Simulation summary

1. Co2KSe2 in I4/mmm: LDA magnetic moment 0.28 μB/atom
2. C4H12Br4FeN in F-43m: rVV10 magnetic moment 0.23 μB/atom
3. USiS in P4/nmm, +2.4% biaxial strain in the (001) plane, other dimensions held: PBEsol magnetic moment 0.59 μB/atom
4. K2NiPbO4 in P2/m, spins alternating (100) planes: PBEsol magnetic moment 0.00 μB/atom
5. AlNiAuMn in Pmmm: LDA (remark: not the ground state) magnetic moment 0.80 μB/atom
6. SnFe2Ba3O9 in P-3m1: BLYP magnetic moment 0.53 μB/atom
7. Sn6Cu3Ag2Fe in P3m1: rSCAN magnetic moment 0.21 μB/atom
8. hcp Fe in P6_3/mmc, parallel spins: MGGAC magnetic moment 2.61 μB/atom [experimental value: Fe (Im-3m): saturation moment per atom 2.22 μB (from saturation magnetisation)]